First-principles data

CaNi5As2 (Immm) | r2SCAN meta-GGA | log moment slope with log volume: 4.63 | hydrostatic bulk modulus: 135 GPa
Ca3InO (P63/mmc) | r2SCAN meta-GGA | log moment slope with log volume: 0.38 | hydrostatic bulk modulus: 43.5 GPa
CaY3Mg4 (P4/mmm) | r2SCAN meta-GGA | log moment slope with log volume: -0.19 | hydrostatic bulk modulus: 39.6 GPa
Mg2MnRh3 (Cmmm) | r2SCAN meta-GGA | log moment slope with log volume: 0.61 | hydrostatic bulk modulus: 141 GPa